{"compound": "ZrTi2Fe2Rh3Sn3", "space_group": "Imm2", "method": "DFT-r2SCAN", "enthalpy of formation [eV/atom]": -0.57}
{"compound": "MnAs", "space_group": "P63/mmc", "system": "transition: Curie", "method": "r2SCAN linear response", "mean-field TC from linear-response exchange parameters [K]": 779, "Curie-Weiss temperature from linear response [K]": 779, "magnon band width W_mag (linear-response method) [meV]": 175, "expt.": "MnAs (NiAs type, P63/mmc): Curie-Weiss temperature 293 K (magnetic susceptibility)"}
{"compound": "ScZr3N5", "space_group": "R3", "system": "spin-restricted", "method": "DFT-r2SCAN", "enthalpy of formation [eV/atom]": -1.69}
{"compound": "HfCoPd2", "space_group": "P4/mmm", "system": "double counting: fixed, bands: r2scan, kelvin: 600", "method": "r2SCAN+DMFT at 600 K with a fixed double counting", "percentage of magnetic-ion-derived states at the poorer edge of the DMFT gap Eg, reported as 0 if Eg is zero or set by a wide band [%]": 0.00}
{"compound": "MgCuZn3", "space_group": "P3", "method": "DFT-r2SCAN", "theoretical density [g/cc]": 6.44, "E_compound − E_competing phases [meV per atom]": 65, "energy of cohesion [eV/atom]": 2.10, "total DOS at the Fermi energy [per eV per atom]": 0.32}
{"compound": "Hf6GaPb", "space_group": "Fm-3m", "method": "DFT-r2SCAN", "computed band-gap energy [eV]": 0.00}
{"compound": "LiFeRh2", "space_group": "Fm-3m", "method": "DFT-r2SCAN", "theoretical density [g/cc]": 8.84, "E_compound − E_competing phases [meV per atom]": 40, "energy of cohesion [eV/atom]": 4.48, "total DOS at the Fermi energy [per eV per atom]": 0.46}
{"compound": "CuPt3CrS5", "space_group": "P1", "method": "r2SCAN+rVV10", "remark": "the magnetic order is undecided", "magnetic moment per atom [μB/atom]": 0.00}
{"compound": "Hf2TiO6", "space_group": "P-1", "system": "spin-restricted", "method": "DFT-r2SCAN", "computed band-gap energy [eV]": 3.69}
{"compound": "RbTlFeCrVO5(PO4)", "space_group": "C2/m", "method": "r2SCAN+U", "remark": "the magnetic order is undecided", "maximum local magnetic moment [μB]": 3.95, "saturation magnetisation μ_0M_s [T]": 0.00, "energy advantage of parallel spin alignment over the best alternative arrangement [meV per magnetic atom]": -35}
{"compound": "SnNbF6", "space_group": "C2/m", "method": "r2SCAN+rVV10", "enthalpy of formation [eV/atom]": -2.98}
{"compound": "Mn2FeS3", "space_group": "P63/mcm", "method": "DFT-r2SCAN", "maximum local magnetic moment [μB]": 4.18, "saturation magnetisation μ_0M_s [T]": 0.00}